First-principles data

Formula; Symmetry; System; Functional; Remark; Result; observed
Cu1 Te8 V4; F4̄3m; (001) slab, 5.4 Å thick film; HSE06; -; "density of states within about 0.2 eV of the Fermi level 0.228 states/eV per atom; spin polarisation near the Fermi level -27.99 %; largest spin moment on one atom 2.068 μB"; -
Zr5MoRh4; P4/mmm; (110) surface, 4.7 Å film; rMS-RPBEl; -; work function 3.63 eV; -
fergusonite lutetium orthotantalate; C2/c; -; HSE06; -; "calculated widest gap near the Fermi level 5.704 eV; calculated gap between filled and empty levels 5.704 eV"; -
C5 Ge1 Si6; Pm; P at the C position (PC) (site 5 of 5), dopant: P, 10%; r2SCAN+rVV10; -; density of states within about 0.4 eV of the Fermi level 0.113 states/eV per atom; -
LiAuS2; C2/m; (010) surface, 12.4 Å film; r²SCAN; -; surface energy 1.00 J/m2; -
Pd1 Ti5; Cmmm; -; r2SCAN+SOC; -; density of states within about 0.4 eV of the Fermi level 1.332 states/eV per atom; -
Ga7AlTe3Se5; P3m1; -; BEEF-vdW; -; formation energy -0.51 eV/atom; -
Cu2CdSnTe4; I-42m; Mn substituting for Cu, 25% Mn; r²SCAN; doubtful: the moment doesn't fit the electron count, so bands are partly filled on this k-mesh; calculated gap between filled and empty levels 0.000 eV; -
H1 Mg1 N1; Ama2; (110) slab, 8.8 Å thick film; PBEsol; -; ionization potential 4.54 eV; -
KTlCl2; Fm-3m; (110) surface, 8.0 Å film; PET-OMat-S (machine-learned potential); -; surface energy 0.14 J/m2; -
Al4 Fe1 Ir2; P4/mmm; -; r²SCAN; -; volume 14.2 Å³/atom; -
Co7 Fe1 Ni2; P1̄; Ru at the Co position (RuCo) (next to 9 Co, 1 Fe and 2 Ni), 1/21 substitution; r²SCAN; -; "density of states within about 0.4 eV of the Fermi level 0.860 states/eV per atom; spin polarisation near the Fermi level -67.64 %; net spin moment of the cell 50.62 μB; largest spin moment on one atom 2.995 μB"; -
La2 O2 Sn3 Y4; I4/mmm; (101) slab, 4.6 Å thick film; r2SCAN+rVV10; -; surface energy 1.11 J/m2; -
indium monoantimonide; P3m1; -; HSE12; -; "calculated widest gap near the Fermi level 0.650 eV; calculated gap between filled and empty levels 0.650 eV"; InSb (sphalerite, F-43m): band gap 0.17 eV (300 K, direct)
CaMgN12; F222; -; PBEsol; -; "mean electronic relative permittivity 3.284; long-wavelength refractive index (mean over directions) 1.812"; -
γ-H₄NI; -; neutral I monovacancy (VI), 48-atom supercell; DD-RSH-CAM; -; "calculated widest gap near the Fermi level 3.552 eV; calculated gap between filled and empty levels 1.422 eV; net spin moment of the cell 0.999 μB; largest spin moment on one atom 0.023 μB"; -